Simulation summary

According to r2SCAN, Ba₃Sc₂TeO₉ [#186] has an isochoric specific heat capacity (298 K) of 0.389 J/g·K.

At the r2SCAN level, NdAlGe₂O₇ [#14] shows an isochoric specific heat capacity (298 K) of 0.455 J/g·K.

At the r2SCAN level, MgInF₅ [#15] shows an isochoric specific heat capacity (298 K) of 0.621 J/g·K.

According to r2SCAN, SrCaMgSi2O7 [P21] has an isochoric specific heat capacity (298 K) of 0.648 J/g·K.

According to r2SCAN, Sr2MnN3 [Cmce] has an isochoric specific heat capacity (298 K) of 0.438 J/g·K.

According to r2SCAN, Sc₂S₃ [#62] has an isochoric specific heat capacity (298 K) of 0.603 J/g·K.

At the r2SCAN level, Cu₂CdSiTe₂S₂ [#42] shows an isochoric specific heat capacity (298 K) of 0.314 J/g·K.

At the r2SCAN+U level, BaFeTeO₆ [#149] (remark: Force constants that were fitted to randomly displaced supercells do give a clearly imaginary mode, which these waves may have missed) shows an isochoric specific heat capacity (298 K) of 0.409 J/g·K.

According to r2SCAN, CaNbSi₂O₇ [#5] has an isochoric specific heat capacity (298 K) of 0.614 J/g·K.

According to r2SCAN+rVV10, In₇AlAs₈ [#216] has an isochoric specific heat capacity (298 K) of 0.263 J/g·K.

At the r2SCAN level, ScAlO₃ [#148] shows an isochoric specific heat capacity (298 K) of 0.734 J/g·K.

According to r2SCAN, La₂Si₂O₇ [#14] has an isochoric specific heat capacity (298 K) of 0.436 J/g·K.